## MgNb2Ru3 [P4/mmm]
DFT-PBEsol results
remark: doubtful: the average over energy may be far from the value at the Fermi level itself, and can even change the other way
density of states N(E) averaged over approximately EF ± 0.2 eV: 0.422 states/eV per atom

## CuAl3 [P2/c]
hybrid DFT (HSE06) results
remark: doubtful: the k-mesh, or the interpolation on it, may be too coarse
density of states N(E) averaged over approximately EF ± 0.2 eV: 0.351 states/eV per atom

## HfNbMo2C4 [Cmmm]
TM results
density of states N(E) averaged over approximately EF ± 0.2 eV: 0.401 states/eV per atom

## NiAl [P2_13]
HISS results
density of states N(E) averaged over approximately EF ± 0.2 eV: 0.227 states/eV per atom

## YAlSi [P-62m]
DFT (LDA) results
density of states N(E) averaged over approximately EF ± 0.2 eV: 0.341 states/eV per atom

## W2TiSi2C5 [R3m], +3% uniaxial strain along [0001], other dimensions held
HSE12s+SOC results
density of states N(E) averaged over approximately EF ± 0.2 eV: 0.280 states/eV per atom

## In4SSe [C2/m]
hybrid DFT (HSE06) results
density of states N(E) averaged over approximately EF ± 0.2 eV: 0.260 states/eV per atom

## L11 PtAg [R-3m]
TASK results
density of states N(E) averaged over approximately EF ± 0.2 eV: 0.357 states/eV per atom
average vF: 9.559 10⁵ m/s

## Hf3Mo2Pd [P4/mmm], on the lattice of Nb3Mo2Pd
DFT (r2SCAN) results
density of states N(E) averaged over approximately EF ± 0.2 eV: 0.830 states/eV per atom
isotropically averaged Drude plasma energy: 5.267 eV
intraband plasma frequency ωp (E ∥ ab): 5.629 eV
Drude ħω_p (c-axis component): 4.455 eV
ρ × λ (directional average): 9.067 10⁻¹⁶ Ω m²
basal-plane ρλ: 7.763 10⁻¹⁶ Ω m²

## TiRh5 [Cmmm], +2% uniaxial strain along [001]
r²SCAN-L results
density of states N(E) averaged over approximately EF ± 0.2 eV: 1.129 states/eV per atom
energy difference ΔE with respect to the unstrained lattice: 4.315 meV atom⁻¹
uniaxial normal stress (compression negative): 4.689 GPa

## TaV2C [Cmcm]
LAK results
density of states N(E) averaged over approximately EF ± 0.2 eV: 0.357 states/eV per atom

## Cu3Te2 [P-3m1], on the lattice of Ag3Te2
DFT (LDA) results
density of states N(E) averaged over approximately EF ± 0.2 eV: 0.509 states/eV per atom

## Hf2TiAl [P4/mmm]
HISS results
density of states N(E) averaged over approximately EF ± 0.2 eV: 0.589 states/eV per atom
average vF: 3.896 10⁵ m/s

## Ba2Ag3P [Pmm2]
MS0 results
density of states N(E) averaged over approximately EF ± 0.2 eV: 0.396 states/eV per atom

## La2Au3Ga [Pmm2]
DFT-PBEsol results
density of states N(E) averaged over approximately EF ± 0.2 eV: 0.636 states/eV per atom
G_Hill: 28.08 GPa
Young's modulus (Voigt–Reuss–Hill average): 75.76 GPa
Poisson's ratio from the Hill-averaged bulk and shear moduli: 0.349
speed of sound (longitudinal, polycrystalline): 3.267 km s⁻¹
aggregate shear-wave velocity VS: 1.574 km s⁻¹

## LaCaSi4 [I-4m2], on the lattice of SrCaSi4
SOGGA results
density of states N(E) averaged over approximately EF ± 0.2 eV: 0.413 states/eV per atom

## W3Nb [Cmcm]
r²SCAN-L results
density of states N(E) averaged over approximately EF ± 0.2 eV: 0.346 states/eV per atom

## YZn4Ag [F-43m]
DFT (LDA) results
density of states N(E) averaged over approximately EF ± 0.2 eV: 0.551 states/eV per atom

## Al3Sn [Pm-3m]
WC results
density of states N(E) averaged over approximately EF ± 0.2 eV: 0.419 states/eV per atom

## MoRu3Co2 [P-6m2]
DFT-PBEsol results
density of states N(E) averaged over approximately EF ± 0.2 eV: 1.081 states/eV per atom
spin polarization near EF: -0.38 %
G_Hill: 142.1 GPa
Young's modulus (Voigt–Reuss–Hill average): 366.3 GPa
elastic stiffness coefficient c11: 479.0 GPa
elastic stiffness coefficient c12: 203.6 GPa

## Ta2AuAl [P4/mmm]
DFT (LDA) results
density of states N(E) averaged over approximately EF ± 0.2 eV: 0.519 states/eV per atom
average vF: 4.290 10⁵ m/s

## Ta2Mo3C2N3 [P-6m2]
DFT-PBEsol results
density of states N(E) averaged over approximately EF ± 0.2 eV: 0.285 states/eV per atom
G_Hill: 220.6 GPa
Young's modulus (Voigt–Reuss–Hill average): 549.6 GPa
elastic stiffness coefficient c11: 635.0 GPa
elastic stiffness coefficient c12: 213.9 GPa
elastic stiffness coefficient c13: 186.7 GPa

## L12 TiIr3 [Pm-3m], -1% biaxial strain in the (001) plane
OFR2 results
density of states N(E) averaged over approximately EF ± 0.2 eV: 0.661 states/eV per atom
average vF: 4.910 10⁵ m/s
energy difference ΔE with respect to the unstrained lattice: 4.449 meV atom⁻¹
mean in-plane normal stress in the tension-positive convention: -4.902 GPa

## KLiHgF6 [P312]
DFT (LDA) results
density of states N(E) averaged over approximately EF ± 0.2 eV: 1.104 states/eV per atom